DFT results

hexagonal AlN (space group P63mc), N-site Se at the (11-20) prism-plane stacking fault, with a shift of 1/2[1-101], charge +1 by DFT-r2SCAN (remark: not checked against measurements) => segregation energy at the site closest to the fault plane (negative = bound) -0.627 eV
cubic Ir (space group Fm-3m), cadmium on an iridium site at a coherent twin boundary (CTB) on (111) by PBEsol on r²SCAN geometries (remark: not checked against measurements) => segregation energy at the site closest to the fault plane (negative = bound) -0.167 eV
cubic AlAs (space group F-43m), Al-site Mn at the (111) ISF, charge -1 by PBEsol on r²SCAN geometries (remark: not checked against measurements) => dopant segregation energy at the site closest to the fault plane, taken from the side of the polar fault with the lower dopant energy, negative values meaning segregation is favored 0.024 eV, dopant segregation energy at the most favorable site near the fault, taken from the side of the polar fault with the lower dopant energy, negative values meaning segregation is favored -0.007 eV
hexagonal Ti (space group P63/mmc), substitutional S solute on the Ti site at the (0001) deformation fault (I2) by PBEsol on r²SCAN geometries (remark: not checked against measurements; the reference site may not be converged; a lower structure may be missing) => segregation energy at the site closest to the fault plane (negative = bound) -0.307 eV
cubic Nb (space group Im-3m), H in an interstitial site at the coherent twin boundary with (112) twin plane, after sliding sideways from the ideal structure by RPBE on r²SCAN geometries (remark: not checked against measurements; the reference site may not be converged) => defect–fault interaction energy at the energetically preferred fault site, negative if attractive 0.043 eV, segregation energy at the lowest-energy site near the fault (negative = bound) 0.026 eV
cubic GaN (space group F-43m), N-site S at the (111) ISF, charge +1 by HSE06 on r²SCAN geometries (remark: not checked against measurements) => dopant segregation energy at the site closest to the fault plane, taken from the side of the polar fault with the lower dopant energy, negative values meaning segregation is favored 0.181 eV, dopant segregation energy at the most favorable site near the fault, taken from the side of the polar fault with the lower dopant energy, negative values meaning segregation is favored -0.034 eV
InN (space group P63mc), Ti on In's site at the I2 stacking fault on (0001), charge +1 by PBEsol on r²SCAN geometries (remark: not checked against measurements) => dopant segregation energy at the site closest to the fault plane, taken from the side of the polar fault with the lower dopant energy, negative values meaning segregation is favored 0.141 eV, dopant segregation energy at the most favorable site near the fault, taken from the side of the polar fault with the lower dopant energy, negative values meaning segregation is favored 0.008 eV
Ru_Si in IrSi(011) (Si termination, depth 1.5 Å), axes b < a < c by r²SCAN+rVV10 on rescaled rev-vdW-DF2 geometries (remark: the same calculation in rev-vdW-DF2 missed its lab check on pure metals; a whole plane shifted sideways, so it may depend on the slab's size; reference state: a whole plane shifted sideways, so it may depend on the slab's size) => E_seg (vs. equivalent site 4.5 Å deep, negative when this site is preferred) -0.35 eV
cubic InP (space group F-43m), substitutional C on the In sublattice at an anti-phase boundary on (110), after sliding sideways from the ideal structure, charge +1 by HSE06 on r²SCAN geometries (remark: not checked against measurements; the reference site may not be converged) => segregation energy at the site closest to the fault plane (negative = bound) -0.977 eV
Al (space group Fm-3m), Pd on Al's site at the coherent twin boundary on (111) by RPBE on rescaled r²SCAN geometries (VASP) (remark: not checked against measurements) => segregation energy at the site closest to the fault plane (negative = bound) 0.016 eV, segregation energy at the lowest-energy site near the fault (negative = bound) -0.020 eV
cubic Ta (space group Im-3m), C in an interstitial site at the coherent twin boundary with (112) twin plane, after sliding sideways from the ideal structure by PBEsol on r²SCAN geometries (remark: not checked against measurements; may be too low, as whole planes slid; may not be converged with the cell's size) => defect–fault interaction energy at the energetically preferred fault site, negative if attractive -0.549 eV
cubic C (space group Fd-3m), C-site Hf at the (111) ISF, charge 0 by PBEsol on rescaled r²SCAN geometries (VASP) (remark: not checked against measurements) => segregation energy at the site closest to the fault plane (negative = bound) -0.975 eV
substitutional P on the Si site 0.6 Å below the Ni-terminated δ-Ni2Si(100) surface, axes b < a < c by BEEF-vdW on rescaled rev-vdW-DF2 geometries (remark: the same calculation in rev-vdW-DF2 missed its lab check on pure metals) => E_seg (vs. equivalent site 3.5 Å deep, negative when this site is preferred) -0.78 eV
cubic W (space group Im-3m), Te_W at the unstable stacking fault along the 1/2[1-11] slip path on (110) by DFT-r2SCAN (remark: not checked against measurements) => segregation energy at the site closest to the fault plane (negative = bound) -1.386 eV, change in fault energy per 1% of sites, estimated for a dilute random solid solution -63.0 mJ/m²
Ru (space group P63/mmc), Zr on Ru's site at the top of the slip by 1/3[-12-10] on (10-10) by RPBE on r²SCAN geometries (remark: not checked against measurements; the reference site may not be converged) => segregation energy at the site closest to the fault plane (negative = bound) -0.919 eV
I_Si defect 2.6 Å beneath the Si-terminated MnP-type RhSi(011) surface, axes b < a < c by RPBE on rescaled rev-vdW-DF2 geometries (remark: the same calculation in rev-vdW-DF2 missed its lab check on pure metals; reference state: a whole plane shifted sideways, so it may depend on the slab's size) => E_seg (vs. equivalent site 4.2 Å deep, negative when this site is preferred) 0.49 eV
GaAs (space group F-43m), Ge on As's site at the coherent twin boundary on (111), a rotation twin, charge -1 by PBEsol on rescaled r²SCAN geometries (VASP) (remark: not checked against measurements; uncertain by about 0.005 eV from the potential step across the fault) => dopant segregation energy at the site closest to the fault plane, taken from the side of the polar fault with the lower dopant energy, negative values meaning segregation is favored 0.015 eV, dopant segregation energy at the most favorable site near the fault, taken from the side of the polar fault with the lower dopant energy, negative values meaning segregation is favored 0.000 eV
hexagonal Zr (space group P63/mmc), substitutional W solute on the Zr site at the (0001) deformation fault (I2) by RPBE on r²SCAN geometries (remark: not checked against measurements; a lower structure may be missing) => segregation energy at the site closest to the fault plane (negative = bound) -0.164 eV, segregation energy at the lowest-energy site near the fault (negative = bound) -0.175 eV
InAs (space group F-43m), Cd on In's site at the coherent twin boundary on (111), a rotation twin, charge -1 by DFT-r2SCAN (remark: not checked against measurements) => dopant segregation energy at the site closest to the fault plane, taken from the side of the polar fault with the lower dopant energy, negative values meaning segregation is favored 0.001 eV, dopant segregation energy at the most favorable site near the fault, taken from the side of the polar fault with the lower dopant energy, negative values meaning segregation is favored -0.001 eV
one oxygen atom incorporated substitutionally on the tantalum sublattice 0.6 Å beneath the epsilon-TaN(10-11) surface terminated by nitrogen, O relaxes off the site by rev-vdW-DF2 (remark: this method missed its lab check on pure metals; metastable, as the impurity lies over 1 eV lower away from the site; reference state: metastable, as a structure with a displaced host atom lies over 1 eV lower) => E_seg (vs. equivalent site 3.7 Å deep, negative when this site is preferred) -2.57 eV
cubic Mo (space group Im-3m), Ta_Mo at the unstable stacking fault along the 1/2[1-11] slip path on (110) by RPBE on r²SCAN geometries (remark: not checked against measurements) => segregation energy at the site closest to the fault plane (negative = bound) 0.024 eV, segregation energy at the lowest-energy site near the fault (negative = bound) 0.012 eV
cubic CdTe (space group F-43m), Te-site Se at the (111) ISF, charge 0 by HSE06 on r²SCAN geometries (remark: not checked against measurements) => segregation energy at the site closest to the fault plane (negative = bound) -0.001 eV, segregation energy at the lowest-energy site near the fault (negative = bound) -0.002 eV
Ag (space group Fm-3m), Pt on Ag's site at the intrinsic stacking fault on (111) by RPBE on rescaled r²SCAN geometries (VASP) (remark: not checked against measurements) => segregation energy at the site closest to the fault plane (negative = bound) 0.019 eV, segregation energy at the lowest-energy site near the fault (negative = bound) -0.001 eV
Si-terminated TaSi2(10-12) with one Ta atom 0.8 Å below the surface replaced by Sb, Sb relaxes off the site by rev-vdW-DF2 (remark: this method missed its lab check on pure metals; metastable, as the impurity lies lower away from the site; reference state: metastable, as a structure with a displaced host atom lies lower) => E_seg (vs. equivalent site 4.2 Å deep, negative when this site is preferred) -3.35 eV